| crystal | symmetry | case | theory | remark | result |
|---|---|---|---|---|---|
| an O vacancy holding one H in amorphous InGaZnO4 of low density (5.24 g/cm³) | - | charge 0, with H bonded to Ga at 1.67 Å, Ga at 1.90 Å, and 2.66 Å from the nearest O | r2SCAN | a learned potential made the glass | Bader charge on H -0.46 e |
| H-decorated V_O near the interface between Al2O3 and Al0.25Ga0.75N(0001) | - | 0.8 Å into the amorphous Al2O3 from interface 1, the Ga face, (0001), of Al0.25Ga0.75N against Al2O3 | r2SCAN | one site in one model; a nearby site is lower; a lower state of another sort isn't counted; a lower structure may be missing; the passivant doesn't stay bonded at the defect; not checked against measurements | binding energy of H relative to a free H atom (positive if bound), charge state +2 before and after binding 1.72 eV; hydrogen binding energy referenced to the free atom (Fermi energy at the Al0.25Ga0.75N valence-band maximum, positive if favourable) 3.12 eV |
| amorphous In-Ga oxide (In:Ga = 1:1) | - | O atom (bonded to 3 Ga; 2.76 Å from the defect) at interstitial H (charge -1; as H on metal; nearest metals In at 1.8 Å, In at 2.1 Å, In at 3.1 Å, Ga at 3.3 Å and Ga at 3.3 Å) | r2SCAN | not checked against measurements; a learned potential made the glass; usually not the lowest form at this charge; includes a lasting rearrangement of the glass; without the cell's charged background, about 0.2 eV higher per unit of positive charge; with the core hole its sign may differ | initial-state oxygen 1s core-electron binding energy minus its mean value in the film without defects 0.05 eV; initial-state ΔBE(O 1s) vs. the same atom without the defect -0.06 eV |
| Si2Cl6* → SiCl2SiCl3* + Cl* step on IrSi(011) with Si termination, axes b < a < c, and 10.2 P per nm² preadsorbed | - | 1.57 nm² cell | RPBE//rev-vdW-DF2 | the saddle has no imaginary mode on a rigid slab; DFT didn't follow the whole path; the reactant is unbound in this method, so this means little | activation energy from the adsorbed reactant 1.02 eV |
| zincblende gallium(III) arsenide | F-43m | H_As defect, charge +2, H relaxed off the site | r2SCAN + T-matrix | not checked against measurements; the defect's scattering is probably a little low; a charged defect's resonance can depend on the cell's size; rough, as an atom is too loosely held to be harmonic | first (lowest) phonon-scattering resonance frequency, from phase shifts, whether sharp or broad 3.5 THz |
| monolayer-H-terminated 4H-SiC(0001), one H per surface Si atom, after adsorbing 6.1 HF per nm² | - | 0.98 nm² cell | r2SCAN+rVV10 | a rebuilt layer, which a real surface needn't reach; on the hexagonally stacked one of this polytype's two terraces; this method missed its lab check on level shifts | vacuum level shift relative to the unmodified surface, referenced to the electrostatic potential deep in the slab 0.60 eV |
| cleavage of one Mo–N(CH3)2 bond in adsorbed Mo((CH3)3CN)2(N(CH3)2)2 to give Mo((CH3)3CN)2(N(CH3)2)* + N(CH3)2* on the Mo(110) slab precovered by 4.6 CO species per nm² | - | 1.75 nm² cell | RPBE//rev-vdW-DF2 | any barrier to entering the layer is left out | ETS relative to the gas-phase reactant 0.44 eV |
| HfSi2 | Cmcm | free-standing 1.18 nm thick (110) film, 20 atomic layers, both faces Si-terminated and cut 0.38 Å above the next Si layer, 300 K, current along [1-10] | r2SCAN | not checked against measurements | G_ball/W 3.17 G₀/nm; ballistic conductance per unit area 0.208 ×10¹⁵ S/m²; conductance per unit cross section relative to bulk in the ballistic limit 0.855; conductivity normalised by its bulk value at the same constant τ 0.552 |
| MoP(PF3)2* → MoP(PF3)* + PF3* on the Mo/N-terminated β-Mo2N(001) surface | - | - | harmonic transition-state theory on r2SCAN+rVV10//rev-vdW-DF2 | the same calculation in rev-vdW-DF2 missed its lab check on barriers; the barrier may be too low, as DFT didn't follow the whole path | log10 of the forward rate constant in s⁻¹ at 200 °C -0.8; log10 of the forward rate constant in s⁻¹ at 300 °C 1.6; log10 of the forward rate constant in s⁻¹ at 400 °C 3.4; log10 of the backward rate constant in site⁻¹ s⁻¹ at 300 °C and unit coverages 0.9 |
| V_Ga near the SiO2/(1-100)-oriented GaN interface | - | 6.2 Å into the GaN from interface 2, at a site bonded to 4 N, Fermi level at the VBM of GaN, against α-Ga | HISS | one site in one model; a hybrid's energy for a metal is a doubtful reference; not checked against measurements | ΔHf (q = 0) 8.19 eV; ΔHf (q = -1) 9.85 eV; ΔHf (q = -2) 12.27 eV; ΔHf (q = -3) 15.17 eV |
| the aqueous cleavage of the Al-P bond of Al(OH)2(H2O)-PH2 (a cluster model of AlP) by OH⁻ | - | 3 further explicit waters, etchant at 1 mol/L, hydrolysis | ωB97M-V/SMD//B3LYP-D4 | this method missed its lab check; the change with temperature is unreliable; the metal has fewer neighbors than in many solids, so may react far more easily than its film; the metal may hold too few waters; ωB97M-V's barriers on metals are below measured ones | overall free-energy barrier ΔG‡ (80 °C, largest climb from the reactants or any earlier minimum) 30.6 kJ mol⁻¹; common logarithm of the transition-state theory (TST) rate per bond per second in 1 molar etchant at 80 °C 8.3 |
| silicon dioxide | P41212 | α-cristobalite structure, in shear on (001) along [010], other stresses relaxed | PBEsol | the same calculation in r2SCAN missed its lab check; the functionals may not fail in the same way; the crystal gives way abruptly | theoretical strength in shear τth (first local maximum of the Cauchy stress) 2.84 GPa |